Calculated properties

Within PBEsol on HSE06 geometries, Cr on B's site in BN in F-43m (charge -1, spin 2, about Cs symmetry, nucleus: B with 4 N at 1.50 to 1.59 Å, 2.59 Å from the atom with the most spin) is found to have an isotropic ¹¹B hyperfine coupling a of 2.37 MHz, an axial ¹¹B hyperfine coupling b (A∥ = a + 2b) of 1.16 MHz and a net spin on the atom (in its Voronoi cell) of 0.019 electrons.
A boron–germanium defect pair (B_C–Ge_Si) in 4H-SiC (4H polytype, charge +1, spin 1, on the hexagonal site of Si and the quasi-cubic site of C, about C1 symmetry, nucleus: B with 3 Si at 1.93 to 2.00 Å and 1 Ge at 2.04 Å, part of the defect and with the most spin) was studied in PBEsol on HSE06 geometries (remark: the ground state is unsure), where its isotropic ¹¹B hyperfine coupling a equals 8.16 MHz, its axial ¹¹B hyperfine coupling b (A∥ = a + 2b) equals -6.86 MHz, its quadrupole coupling eQVzz/h of ¹¹B equals -1.44 MHz and its net spin on the atom (in its Voronoi cell) equals 0.393 electrons.